Calculated properties

Crystal & System & Method & Remark & Result \\
\hline
amorphous HfO$_2$ with 6.7×10¹⁴ OH/cm² & reaction O-H* + Hf(NMe2)4 → O-Hf(NMe2)3* + HNMe2 (Hf(NMe2)4 = tetrakis(dimethylamido)hafnium) at a full inhibitor layer of (dimethylamino)trimethylsilane (bound by SiMe3(NMe2) + H* → SiC3H9* + C2H7N; 2.5 per nm²), less one molecule per cell,, 1.19 nm² slab cell, gas phase at 10 Pa & transition-state theory on ωB97M-V//r²SCAN+rVV10 & not checked against measurements; from a constrained structure, not a true saddle; one patch of a glass that a learned potential made; with estimated vibrations & log10 of the rate constant of the reaction from the adsorbed state in s⁻¹ (250 °C) 12.0; log10 of the reverse rate constant in s⁻¹ (250 °C) 11.2; log10 of the reaction probability per collision (250 °C) 0.0 \\
bare TiN(100) & reaction MoF6 → MoF6* (between the inhibitors) at a full inhibitor layer of butylphosphonic acid (bound by BuPO3H2 → PC4H10O3* + ½ H2; 5.6 per nm²), less one molecule per cell,, 1.78 nm² cell, gas at 10 Pa & transition-state theory on rev-vdW-DF2//r²SCAN+rVV10 & not checked against measurements; from a constrained structure, not a true saddle; the adsorbed precursor is ionized, so this holds only at about one per cell; the top may be a constrained point on the way into the layer; with estimated vibrations & log10 of the rate constant of the reaction from the adsorbed state in s⁻¹ (400 °C) 8.4 \\
amorphous Al$_2$O$_3$ with 7.2×10¹⁴ OH/cm² & reaction Mo(C6H6)2 → Mo(C6H6)* + C6H6 at a full inhibitor layer of bis(dimethylamino)dimethylsilane (bound by SiMe2(NMe2)2 + H* → SiC4H12N* + C2H7N; 1.8 per nm²), 1.11 nm² slab cell, gas phase at 10 Pa & transition-state theory on HSE06-D3(BJ)//r²SCAN+rVV10 & not checked against measurements; from a constrained structure, not a true saddle; one patch of a glass that a learned potential made; the slab has a lower form; with estimated vibrations & log10 of the rate constant of the reaction from the adsorbed state in s⁻¹ (250 °C) -3.2 \\
amorphous TiO2 with 4.1 OH per nm² & reaction MoCl5 → MoCl4* + Cl* at a full inhibitor layer of butylphosphonic acid (bound by BuPO3H2 + OH* → PC4H10O3* + H2O; 3.4 per nm²), 1.46 nm² cell, gas at 10 Pa & transition-state theory on optB88-vdW//r²SCAN+rVV10 & not checked against measurements; a higher saddle may lie on the way; an unconfirmed saddle; one patch of a glass that a learned potential made; with estimated vibrations & log10 of the rate constant of the reaction from the adsorbed state in s⁻¹ (400 °C) 0.2 \\